Calculated properties

formula & system & theory & remark & shortest Si-Cu distance [Å] & shortest Si-Al distance [Å] & Bader charge of the Si solute [e] & expansion normal to the boundary, relative to the clean one [Å] \\
\hline
(101) symmetric tilt grain boundary about the [010] axis in θ-CuAl$_{2}$, with Si replacing Al & solute concentration per unit boundary area: 4.34 nm⁻² & r2SCAN & a lower structure of the clean boundary exists & 2.45 & 2.55 & -0.67 & -0.10 \\